Calculated properties

Formula  Space group  Functional  Enthalpy of formation [eV atom⁻¹]
Nb-Ir-Al compound NbIr$_{2}$Al  Fm-3m  PET-OMat-S (machine-learned potential)  -0.50